Calculated properties

Calculations on aqueous [Al(C6H4NO2)(H2O)4]²⁺ (octahedral, singlet, ligand bound by 1 carboxyl O and 1 ring N; ligand, in any protonation state: picolinate) with B3LYP-D4/C-PCM with no outer waters yield an aluminum–carboxyl oxygen bond length of 1.853 Å, a d(Al–N_ring) of 1.987 Å, a d_min(Al–OH2) of 1.902 Å and a longest Al–water bond distance of 1.941 Å.
With PBEsol, we obtain for antipolar orthorhombic (Pbca) HfO2 with Lu on 12.5% of the cation sites and Nb on 12.5% of the cation sites (stress-free, one quasi-random Hf24Lu4Nb4O64 cell) (remark: not checked against measurements) an energy above the polar orthorhombic phase (Pca2_1) of -14.2 meV per formula unit.
With RPBE//rev-vdW-DF2, we obtain for the reaction MoCl4(g) + 4 SiH3N(CH3)2(g) → MoSi2(s) + 4 HN(CH3)2(g) + 2 SiCl2(g) + 4 H2(g) (remark: this method missed its lab check, putting depositions too far uphill) a ΔE_rxn (electronic) of -0.63 eV, a ΔG_rxn (200 °C, each gas at 1 bar) of -3.37 eV, a ΔG_rxn (300 °C, each gas at 1 bar) of -3.94 eV and a ΔG_rxn (400 °C, each gas at 1 bar) of -4.51 eV.
Calculations on interstitial fluorine in a monoclinic HfO2(001) stack between Ti3AlC(001) electrodes (N = 7.5×10¹³ cm⁻², 2.0 Å from the electrode's outermost plane at interface 1) with LAK (remark: one site in one model; not checked against measurements) yield an E_form (EF = electrode Fermi level, μ referenced to molecular F2) of -5.18 eV.
Calculations on one triplet O2 molecule in amorphous SiO2 containing one OH for every six silicon atoms (simulated as Si36O75H6) (saddle-point configuration at one amorphous cell's bottleneck, nearest atom 0.63 Å from the bottleneck center in the gas-free matrix, minimum penetrant–matrix distance O–H 1.97 Å) with r2SCAN+rVV10 (remark: the glass is a bond-switching model; the search can miss sites where the gas takes an electron or reacts) yield a harmonic wavenumber ν̃ of the highest-frequency guest mode in a rigid glass matrix of 1630 1/cm, an ω_harm of the guest (2nd highest mode, fixed host) of 220 1/cm, an ω_harm of the guest (3rd highest mode, fixed host) of 190 1/cm, a harmonic vibrational frequency of the guest's 4th highest mode with the glass atoms frozen of 80 1/cm and a harmonic vibrational frequency of the guest's 5th highest mode with the glass atoms frozen of 60 1/cm.
Calculations on In on Si's site next to a vacancy of Si in diamond cubic Si (space group Fd-3m) (charge -1, spin 1, about D3d symmetry, nucleus: Si with 4 Si at 2.36 to 2.38 Å, 3.94 Å from the atom with the most spin, mean of 6 alike) with HSE06 (remark: the isotropic part lacks core polarization) yield a ²⁹Si Fermi contact term of -5.12 MHz and an axial component b of the ²⁹Si hyperfine tensor (A∥ = a + 2b) of -0.92 MHz.
Calculations on [Sc(HO2)(H2O)5]²⁺(aq) (pentagonal bipyramidal, singlet, ligand bound by 1 O and 1 OH, protonated at coordinated O; ligand, in any protonation state: peroxide) with ωB97M-V/SMD//B3LYP-D4 with 12 explicit outer waters yield a net intrinsic atomic orbital charge of the outer-sphere water molecules of 0.66 e.
Calculations on a short-circuited Ru(0001)/Hf0.5Zr0.5O2(111)/Ru(0001) capacitor with a polar Pca2_1 film (abrupt monodomain MFM stack, ordered alloy of 8 cation layers, hcp Ru strained to the ferroelectric's lattice, P with respect to cubic fluorite) with PBEsol on r2SCAN+rVV10 geometries (remark: not checked against measurements) yield an out-of-plane electric field in the film (negative when opposite to the polarization) of 0.9 MV/cm.
With r2SCAN, we obtain for an O atom (bonded to 1 In and 2 Zn; 1.71 Å from the defect) at interstitial H (charge +1; as a hydroxyl; nearest metals Zn at 2.3 Å, Ga at 2.4 Å, Zn at 2.4 Å, In at 2.6 Å and Zn at 2.7 Å) in amorphous InGaZnO4 (cooled at 3 K/ps) (remark: such values missed their lab check; a learned potential made the glass) a ¹⁷O C_Q of 4.51 MHz and an asymmetry parameter of the nuclear quadrupole interaction of 0.04.
With optB88-vdW//rev-vdW-DF2, we obtain for the reaction CH3CH(C)NCHC* + O* → CH3C(C)NCHC* + OH* on Ni(111) (remark: not checked against measurements) a surface reaction energy ΔE, each adsorbate in its own cell of -0.26 eV.
Calculations on the etch step Cl2(g) → Cl (on 1 N) + Cl (on 1 Si), with the surface's N-Si parted (Cl2 breaking its Cl-Cl bond) on clean (10-10) face of beta-Si3N4 (1.32 nm² supercell) with r2SCAN+rVV10 (remark: not checked against measurements; no saddle was found) yield an activation barrier with respect to the path's initial configuration of 0.00 eV.
Calculations on an Al atom (bonded to 5 O at 1.86 to 1.96 Å; 2.5 Å into the amorphous Al2O3 from the interface) in a stack of amorphous Al2O3 on β-Ga2O3(-201) with HSE06 ΔSCF (remark: atoms' shifts narrowly missed their lab check; one small model of the interface; the glass has partly ordered; the frozen core made Al's shifts 12% off in test molecules) yield an Al 2p core-level shift with respect to the mean binding energy in the a-Al2O3 interior of 0.48 eV.
Calculations on the H–H complex (H_{i}–H_{i}) in B1 magnesium oxide (q = 0, C3v) with HSE06 at r2SCAN's lattice (remark: the structure may be metastable in r2SCAN; the structure changed as it relaxed) yield a bond length r(H–H) in the defect center (78-site supercell, one k point) of 0.800 Å.
With r2SCAN, we obtain for an O atom (bonded to 1 In and 3 Zn; 3.51 Å from the defect) at interstitial H (charge +1; as a hydroxyl; nearest metals Zn at 2.5 Å, Zn at 2.5 Å, Zn at 2.5 Å, In at 2.6 Å and In at 2.7 Å) in amorphous multicomponent oxide with In, Ga and Zn cations in a mole ratio of 2:1:2 (remark: such values missed their lab check; a learned potential made the glass; the structure isn't a minimum in HSE06; the sign means little, as η is near 1) a ¹⁷O C_Q of 1.38 MHz and an asymmetry parameter of the nuclear quadrupole interaction of 0.92.
Calculations on HfCl4 adsorbed on a full inhibitor layer of ethanol (bound by EtOH → C2H5O* + ½ H2; 5.4 per nm²) on bare Co(0001) surface (1.47 nm² surface unit cell) with r2SCAN+rVV10 (remark: it binds more strongly between the inhibitors) yield a smallest separation between an Hf atom of the molecule and an H atom of an inhibitor of 2.73 Å, an elevation of the precursor's Hf above the highest non-hydrogen atom of the undisturbed layer of 3.2 Å and a net molecular charge in the adsorbed state (Bader partitioning) of -0.03 e.
With ωB97M-V/SMD//B3LYP-D4, we obtain for the intermediate in the aqueous cleavage of the Si-O bond of Si(CH=CH2)(OH)2-OSiH3 (a cluster model of a low-k film or a silane's monolayer) by acid hydrolysis with H3O⁺ (3 further explicit waters, etchant at 1 mol/L, associative path; at this point: adduct) a Si-O WBO (bond to leaving group) of 0.41, an intrinsic atomic orbital partial charge on the central silicon atom of 1.77 e and a leaving-oxygen IAO charge of -0.84 e.
Calculations on single Cu atom on freestanding pristine monolayer 1H-MoS2 (adsorption site, 81-atom periodic sheet) with r2SCAN+rVV10 yield a HOMO energy relative to the vacuum level on the atom's side of -4.44 eV and a lowest unoccupied molecular orbital (LUMO) energy with respect to the vacuum on the atom's side of the sheet of -4.25 eV.
Calculations on wurtzite Al0.67Sc0.33N doped with 8.33% Lu on the cation sites (0 GPa, one Al28Sc16Lu4N48 quasirandom supercell, spatially uniform +P to −P switching through P6_3/mmc) with HSE06 on r2SCAN+rVV10 geometries yield a calculated VBM–CBM gap (at the transition state) of 2.49 eV.
With rev-vdW-DF2, we obtain for the reaction Ru(CO)5* → Ru(CO)4* + CO* on Ru(0001) (remark: this method missed its lab check; it probably has a faster way to split; a reactant or product has no intact minimum) a transition-state level on the energy profile, with the gas-phase reactant as zero of -4.51 eV.
Calculations on the Langmuir–Hinshelwood step cyclo[C(CHCH)CHCHCHCH](a) + O(a) → cyclo[C(CHCH)CCHCHCH](a) + OH(a) over Rh(211) with rev-vdW-DF2 (remark: this method missed its lab check) yield a reaction barrier referenced to the separately adsorbed reactants of 0.98 eV.
Calculations on an Al atom (bonded to 4 O at 1.75 to 1.80 Å; 2.4 Å from the defect's centre; 4.2 Å into the amorphous Al2O3 from the interface) at an O vacancy (charge +2; 4.4 Å into the amorphous Al2O3 from the interface) in a stack of a-Al2O3/a-SiO2 stack with r2SCAN ΔSCF on HSE06 geometries (remark: atoms' shifts narrowly missed their lab check; one small model of the interface; includes a wider rearrangement of the stack; the frozen core made Al's shifts 12% off in test molecules; not converged with the cell's size) yield an EB − ⟨EB⟩ for Al 2p (average taken inside the amorphous Al2O3 without the defect) of 1.50 eV.
Calculations on F* + Si2H6* → HF* + SiH3SiH2* on Si-terminated Mo3Si(110) with optB88-vdW//rev-vdW-DF2 (remark: the same calculation in rev-vdW-DF2 missed its lab check; an adsorbate has partly split) yield a reaction barrier referenced to the separately adsorbed reactants of 1.31 eV.
Calculations on vacancy-mediated Pd diffusion in scandium trialuminide (space group No. 221) (on the Al sublattice, in a pair with one Al vacancy) with r2SCAN yield a Bader charge of Pd in the lowest-energy configuration of -1.85 e, a local magnetic moment on Pd in the most stable configuration of 0.0 Bohr magnetons, a relaxation volume Ω_rel of the lowest-energy state of -2.2 Å3, a closest Pd-Al contact in the lowest-energy structure of 2.79 Å and a closest Pd-Sc contact in the lowest-energy structure of 2.95 Å.
With r2SCAN-D4//ωB97X-D3(BJ), we obtain for the gas-phase dissociative ionization e⁻ + Ru(O2CH) → Ru⁺ + O2CH + 2 e⁻ (remark: not checked against measurements; an atom's spin-orbit lowering may be too small) a thermodynamic threshold (T = 0 K) of 11.00 eV.